[B3LYP-D4/C-PCM with no outer waters] aqueous [TiO(C9H7NO)(H2O)4]²⁺ ion, distorted octahedral, singlet, ligand bound by 1 phenolic O, protonated at ring N; ligand, in any protonation state: 8-hydroxyquinolinate: O–H bond length for the most positively charged H = 0.972 Å, zero-point vibrational energy (ZPVE) = 645.6 kJ mol⁻¹, CN of Ti = 6
[B3LYP-D4/C-PCM with no outer waters] aqueous [CuBr2(H2O)3], square pyramidal, doublet: O–H bond length for the most positively charged H = 0.973 Å, zero-point vibrational energy (ZPVE) = 196.2 kJ mol⁻¹, CN of Cu = 5
[B3LYP-D4/C-PCM with no outer waters] [LaF2(OH)(H2O)5](aq), distorted square antiprismatic, singlet: O–H bond length for the most positively charged H = 0.970 Å, zero-point vibrational energy (ZPVE) = 345.6 kJ mol⁻¹, CN of La = 8